Computed values

Fm-3m VN(100) on Pa-3 MgSe2(100); r²SCAN+rVV10 with HSE06 band edges (remark: this method failed a lab check: a barrier's change between two metals on one substrate); φBn: 0.76 eV; φBp: 1.90 eV
hcp osmium(0001) deposited on trigonal silica(01-11); r²SCAN+rVV10; minimum distance across the interface d_min: 2.00 Å; interfacial dipole: 0.55 eV
orthorhombic BaPd(010) deposited on cubic Laves phase NdPt2(110); r²SCAN+rVV10; ideal work of separation (W_sep): 1.85 J/m²; minimum distance across the interface d_min: 2.70 Å; junction contact potential: -1.41 eV
silver(001) bonded to germanium dioxide (101) (rutile structure); r²SCAN+rVV10 with HSE06 band edges; φBn: 1.01 eV
F-43m ZnTe(100) on I-42d CuAlTe2(001), fit 3; r²SCAN+rVV10 with dielectric-dependent hybrid r²SCAN band edges (remark: not checked against measurements); band offset VBM(ZnTe) − VBM(CuAlTe2): -0.36 eV; band offset CBM(ZnTe) − CBM(CuAlTe2): -0.30 eV
cubic Cu3VS4(110)/orthorhombic lanthanum chromite (001) interface; r²SCAN+rVV10 with HSE06 band edges; band offset VBM(Cu3VS4) − VBM(LaCrO3): 0.71 eV; band offset CBM(Cu3VS4) − CBM(LaCrO3): -1.70 eV
titanium disilicide (001) (Fddd) deposited on triclinic In4Sn3O12(001); r²SCAN+rVV10 (remark: this method failed a lab check: work of separation); ideal work of separation (W_sep): 2.29 J/m²
barium zirconate/Sr0.5Pb0.5Zr0.75Sn0.25O3 heterojunction on Sr0.5Pb0.5Zr0.75Sn0.25O3(001); a dielectric-dependent hybrid+SOC (remark: this method failed a lab check: barrier for electrons); band offset CBM(Sr0.5Pb0.5Zr0.75Sn0.25O3) − CBM(BaZrO3): 0.178 eV